First-principles data

ScxMn1−xS (x = 0.25) (Fm-3m, no. 225), substitutionally disordered alloy
functional: r²SCAN
average volume per atom: 17.4 Å3/atom